formula; symmetry; case; theory; remark; result
the aqueous cleavage of the Ge-Si bond of Ge(SiH3)(OH)2-SiH3 (a cluster model of SiGe) by water; -; 2 further explicit waters, in pure water, a second alternative to the lowest path found, direct path with no adduct; PBE0-D3(BJ)/SMD//B3LYP-D4; "this method missed its lab check; ωB97M-V's barriers for Ge and SiGe are far above those from measured etch rates"; Gibbs free energy of activation ΔG‡ at 25 °C for the greatest climb from the reactants or any previously reached minimum 157.5 kJ/mol
individual Ti atom on an uncovered ZrN(100) substrate; -; -; transition-state theory on RPBE with r2SCAN+rVV10's prefactor; "the same calculation in r2SCAN+rVV10 missed its lab check on barriers; the program warned about an electronic state"; "site-to-site jump frequency per path along the easiest direction at 25 °C 0.00012 s⁻¹; site-to-site jump frequency per path along the easiest direction at 100 °C 0.23 s⁻¹; site-to-site jump frequency per path along the easiest direction at 250 °C 1300 s⁻¹; site-to-site jump frequency per path along the easiest direction at 400 °C 160000 s⁻¹"
H interstitial in amorphous In-Si-Zn-O (In:Si:Zn = 3:1:2); -; 145-atom sample no. 5, Fermi level at the conduction band minimum, against ½H2; DFT-r2SCAN; "a learned potential made the glass; not checked against measurements; includes a lasting rearrangement of the glass"; formation energy of the charge -1 defect at its most stable site as an OH group with two electrons trapped alongside -0.02 eV
reaction H2* → 2 H* on Ru/Si-terminated CsCl-type RuSi(110) precovered with 14.4 H per nm²; -; 0.97 nm² cell; r2SCAN+rVV10//rev-vdW-DF2; not checked against measurements; reaction energy with each species adsorbed separately -0.29 eV
amorphous Ga2O3; -; "O atom (neighbours Ga at 1.86 Å (which has 5 O), Ga at 1.88 Å (4 O), Ga at 2.01 Å (4 O); 2.1 Å from the defect) at an O vacancy (charge +2; the missing O was bonded to 3 Ga; nearest metals Ga at 1.9 Å, Ga at 2.2 Å, Ga at 2.9 Å, Ga at 3.0 Å and Ga at 3.2 Å)"; r2SCAN ΔSCF; "not checked against measurements; a learned potential made the glass; includes a lasting rearrangement of the glass; without the cell's charged background, about 0.2 eV higher per unit of positive charge"; O 1s BE shift vs. mean O BE of the defect-free film 0.64 eV
breaking of the Sc-O bond in a cluster model of Sc2O3, ScCl2(H2O)-OSc(OH)2(H2O), on reaction with HCl in the aqueous phase; -; 3 further explicit waters, etchant at 1 mol/L, its parts already together, a path on which the metal first binds the new group; r2SCAN-D4/SMD//B3LYP-D4; "this method missed its lab check; the metal has fewer neighbors than in many solids, so may react far more easily than its film; the metal may hold too few waters; ωB97M-V's barriers on metals are below measured ones; forms with a further bridge, which can be much lower, were left out"; "Gibbs free energy of activation ΔG‡ at 25 °C for the greatest climb from the reactants or any previously reached minimum 52.1 kJ/mol; common logarithm of the transition-state theory (TST) rate per bond per second with 1 molar pre-associated etchant at 25 °C 3.7"
bare rutile SnO2(110); -; "etch step *OH + *OH → *O + H2O(g) (H2O forming from OH and a neighbouring OH; once the site has reacted with 2 HCl), 1.29 nm² cell"; HSE06-D3(BJ)//r2SCAN+rVV10; "not checked against measurements; sensitive to the slab's thickness; the initial surface may have a lower form"; "activation energy 2.34 eV; backward barrier from the surface-bound products 0.67 eV"
GaSb (110) surface, otherwise clean; -; reaction Cl* + H* → HCl(g) (recombinative desorption) at two bonded surface atoms (Ga-Cl and Sb-H), 1.58 nm² cell; HSE06-D3(BJ)//r2SCAN+rVV10; not checked against measurements; "ΔE_rxn (separated products) 1.19 eV; ΔE(ads. products), pre-desorption reaction energy 0.85 eV; energy required to desorb the gaseous product 0.34 eV"
amorphous InGaZnO4 (cooled at 3 K/ps); -; O atom (bonded to 2 Ga and 1 Zn at 1.84 to 2.13 Å), defect-free, quenched sample 6; HSE06 on r2SCAN geometries; "such values missed their lab check; a learned potential made the glass; the sign means little, as η is near 1"; C_Q(¹⁷O) -5.53 MHz
slab of Ge(110) whose top-layer atoms are each capped with one H; -; etch step (*Ge)(*GeH)2Ge(NH2) + H2O(g) → (*Ge)(*GeH)Ge(NH2)(OH) + *GeH2 (H2O breaking the Ge-Ge chain bond), 1.36 nm² cell; r2SCAN+rVV10; not checked against measurements; "E_ads of the reactant (negative if bound) -0.37 eV; ΔE_rxn from isolated reactants to product 0.95 eV"
GaAs (001) (clean, c(4x4) beta reconstruction); -; reaction AsH2C(CH3)3(g) → AsHC(CH3)3* + H* (dissociative adsorption) at the two atoms of one dimer (bare As and bare As), the dimer is the middle one of its block, 1.28 nm² cell; r2SCAN+rVV10; -; "TS distance between the two As atoms that become bonded 2.75 angstrom; R(H-As) in the transition-state geometry, new bond 1.79 angstrom; R(As-H) in the transition-state geometry, bond broken 1.94 angstrom; ν_i(TS), lower bound 312 1/cm"
additional indium atom in the amorphous Zr41Si11N48 matrix; -; relaxed from the largest voids, mean over sites; DFT-r2SCAN; "not checked against measurements; a learned potential made the glass; the glass settled further at some sites"; solution energy with respect to elemental bulk In 1.46 eV
rhombohedral Bi2Te3; R-3m; Li on Bi's site; r2SCAN+rVV10 with HSE06 band edges; "a further charge may be stable; this method missed its lab check"; "maximum stable charge state 0.00 e; lowest thermodynamically stable charge state -2 e"
cubic BAs; -; H interstitial (H_i), net spin 1 μB at charge 0 and 0 μB at charge -1, in a metastable form at charge 0; DFT-HSE06; such values missed their lab check; "relaxation energy in charge state 0, from the equilibrium geometry of charge state -1 0.22 eV; mean number of phonons emitted (Huang–Rhys factor) on relaxing in charge state 0 from the charge -1 geometry 7.8; ħΩ (charge 0, 0/-1 configuration coordinate) 29 meV; relaxation energy in charge state -1, from the equilibrium geometry of charge state 0 0.47 eV; mean number of phonons emitted (Huang–Rhys factor) on relaxing in charge state -1 from the charge 0 geometry 13; ħΩ (charge -1, 0/-1 configuration coordinate) 36 meV"
the reaction N2H4* → 2 NH2* on Rh(211) precovered with 1.7 (MeCp) per nm²; -; 1.78 nm² cell; optB88-vdW//rev-vdW-DF2; "the same calculation in rev-vdW-DF2 missed its lab check on clean surfaces' barriers; the layer has a lower arrangement that the search missed"; "activation energy from the adsorbed reactant 0.39 eV; reverse barrier height, E_b,rev, from products at infinite separation on the surface 2.65 eV"
α-quartz GeO2; P3121; H–vacancy complex (H_i–Vac_O), charge +1, C1 symmetry; DFT-r2SCAN; -; "H–O bond length at the defect 0.996 angstrom; H···O distance from the defect H atom to the nearest acceptor it points toward 1.883 angstrom; total spin magnetic moment 0 μB"
clean nickel (111) surface; -; ordered monolayer of the thiol C18H38S (R-SH → RS* + ½ H2, R = octadecyl), 5.5 molecules per nm², 2 per cell; rev-vdW-DF2; "this kind of calculation missed its lab check; such changes were mostly too negative"; work function change upon coating -1.85 eV
amorphous Co65Mo35; -; melt-quenched, begun with parallel moments; r2SCAN on PBEsol geometries; "this functional tends to overestimate metals' moments; a learned potential made the glass"; DOS at the Fermi level 0.98 states/(eV atom)
Si-H bond oxidation by H2O2 in aqueous solution (Si cluster model SiH(SiH3)2-H); -; 4 further explicit waters, etchant at 1 mol/L, multistep oxidation; PBE0-D3(BJ)/SMD//B3LYP-D4; this method missed its lab check; "Gibbs free energy of activation ΔG‡ at 25 °C for the greatest climb from the reactants or any previously reached minimum 129.6 kJ/mol; log10 of the Eyring rate constant per bond (s⁻¹) at 25 °C and 1 M etchant -9.9"
monoclinic HfO2; P21/c; As on O's site, threefold O site, charge +1, As relaxed off the site, like an interstitial beside a vacancy; DFT-r2SCAN; -; "shortest As–O distance among the neighbors of As and of its initial site 1.99 angstrom; radial force constant for the shortest As–O contact (counting O atoms neighbouring As or its unrelaxed site) 5.8 eV/Å²; As–O distance for the 2nd nearest O atom among the neighbors of As and of its initial site 2.47 angstrom; As–O bond-stretching force constant k (2nd closest O among the neighbours of As and of its original site) 0.6 eV/Å²; shortest As–Hf distance among the neighbors of As and of its initial site 2.49 angstrom; radial force constant for the shortest As–Hf contact (counting Hf atoms neighbouring As or its unrelaxed site) 12.2 eV/Å²"
initially adsorbate-free Mo(110) slab with Br added at an areal density of 7.2 nm⁻²; -; recoil ejection of MoBr from the surface, kick along the outward normal to the group MoBr as a whole with ligands that it shared with its neighbours, which has 10 Mo-Mo, 1 Mo-Br and 2 Br-Mo bonds to the surface and whose Mo lies 2.07 Å below the highest atom, 0.84 nm² cell at 0 K, one trajectory after a recoil of 11.04 eV; r2SCAN molecular dynamics; -; "z(15.76 fs) − z(0) for MoBr 0.540 angstrom; z(32.77 fs) − z(0) for MoBr 1.06 angstrom; z(51.35 fs) − z(0) for MoBr 1.55 angstrom; z(71.94 fs) − z(0) for MoBr 2.02 angstrom; z(99 fs) − z(0) for MoBr 2.56 angstrom; z(128.31 fs) − z(0) for MoBr 3.05 angstrom"
Si vacancy with added 3 H near the interface of HfO2/SiO2 on Si(001); -; 3.0 Å into the Si from interface 1, the upper (001) face of Si against SiO2; DFT-HSE06; "one site in one model; a nearby site is lower; a lower state of another sort isn't counted; not checked against measurements"; reaction energy ΔE for passivation with a reservoir of H2 molecules (Fermi level in the middle of the silicon band gap, negative when exothermic) -2.48 eV
interstitial oxygen near the interface between amorphous Al2O3 and the underlying amorphous SiO2; -; 5.5 Å into the amorphous Al2O3 from interface 2, bonded to 1 O at charge +2, bonded to 2 Al at charge -2, Fermi level at the VBM of amorphous Al2O3, against O2 molecules; DFT-HSE06; "one site in one model; includes a wider rearrangement of the stack; not converged with the cell's size; not checked against measurements"; "defect formation energy in charge state +1 -1.40 eV; defect formation energy in charge state 0 0.21 eV"
In-Ga-Zn oxide (amorphous, 2:1:3 metal atomic ratio); -; O atom (bonded to 2 In and 2 Zn at 2.04 to 2.20 Å), defect-free, quenched sample 5; HSE06 on r2SCAN geometries; "such values missed their lab check; a learned potential made the glass"; C_Q(¹⁷O) -2.96 MHz
(101)-oriented alpha-cristobalite SiO2 with a silanol number of 4.9 OH/nm2 (all single silanols); -; "reaction O-BH2* + NH3 → O-BH(NH2)* + H2 (co-reactant's ligand exchange; following O-H* + BH3 → O-BH2* + H2; the grafted B is bonded to one O of the surface), 1.63 nm² cell"; HSE06-D3(BJ)//r2SCAN+rVV10 with a CCSD(T) cluster correction; not checked against measurements; "E_ads before reaction (negative = bound) -1.26 eV; reaction energy from separated reactants to separated products -1.24 eV; ΔE (separated reactants → adsorbed products, before desorption) -1.28 eV; ΔE_des (gaseous product) 0.04 eV"
the reaction AlH(CH3)2* + CuCl* → AlH(CH3)2Cl* + Cu* on Al/Cu-terminated θ-CuAl2(101); -; -; RPBE//rev-vdW-DF2; "this method puts whole depositions too far uphill; a bond is so stretched that an adsorbate may be little more than its pieces"; reaction energy with each species adsorbed separately -0.21 eV
precursor complex in the gas-phase ligand metathesis of WHF5 with BH3 giving WH2F4 and BH2F; -; singlet; PBE0-D3(BJ)//ωB97X-D3(BJ); not checked against measurements; enthalpy relative to the separated reactants at 298 K -124.0 kJ/mol
GaF3(01-12) (6-fold coordinated site); -; reaction Ga* + 3 F* + 2 CH3OH(g) → Ga vacancy + GaF(OCH3)2(g) + 2 HF(g) at a top Ga atom (originally bonded to 6 F), 2.01 nm² cell; ωB97M-V//r2SCAN+rVV10; r2SCAN+rVV10 missed its lab check on which materials etch; overall reaction energy per atom removed 4.86 eV
otherwise H-covered Si(110); -; "band of the bend of SiH bonded to three Si (the higher in wavenumber of 2 such; 2 modes per cell) at the reacting site after the step Ge2H6(g) → GeH3* + GeH3* (at two bonded surface atoms (bare Ge and bare Ge)), 1.3 nm² cell"; DFT-PBEsol; "not checked against measurements; the product may have lower forms"; integrated IR absorption intensity per cell, polarised along the surface normal 0.0 km/mol
a shorted capacitor of wurtzite Zn0.67Mg0.33O (0001) between Al-ended IrAl(001) electrodes; -; 8 cation planes thick, ordered alloy with zigzag chains of the rarer cation, CsCl-type IrAl strained to fit the film, single domain, at the interface that the polarization points away from; r2SCAN+rVV10; "not checked against measurements; the electrode is strained by up to 6.2%; an interface reacted"; "surface density of contacts between the film's O and the electrode's Al 11.0 per nm²; minimum distance between O in the film and Al in the electrode 1.77 angstrom; average O(film)–Al(electrode) contact distance 1.79 angstrom; surface density of contacts between the film's Zn and the electrode's Al 1.2 per nm²; minimum distance between Zn in the film and Al in the electrode 2.53 angstrom; average Zn(film)–Al(electrode) contact distance 2.53 angstrom"
TaC; Fm-3m; palladium impurity atoms dissolved, rich limits set by the pure elements or spontaneous vacancies, ignoring other compounds; PBEsol on r2SCAN geometries; the same calculation in r2SCAN missed its lab check; "activation energy for C-vacancy-mediated diffusion at equilibrium under Ta-rich conditions, referenced to the most stable site 3.08 eV; equilibrium activation energy for diffusion by the C vacancy mechanism, relative to its most stable site (C-rich limit) 3.99 eV"
a-Ga-Zn-O (cation ratio Ga:Zn = 1:5); -; "O atom (bonded to 4 Zn; 3.11 Å from the defect) at an O vacancy (charge +2; the missing O was bonded to 4 Zn; nearest metals Zn at 2.0 Å, Zn at 2.2 Å, Zn at 2.6 Å, Zn at 2.9 Å and Zn at 3.3 Å)"; DFT-r2SCAN; "not checked against measurements; a learned potential made the glass; without the cell's charged background, about 0.2 eV higher per unit of positive charge; with the core hole its sign may differ"; "initial-state oxygen 1s core-electron binding energy minus its mean value in the film without defects 0.44 eV; change in the atom's initial-state O 1s binding energy on introducing the defect 0.46 eV"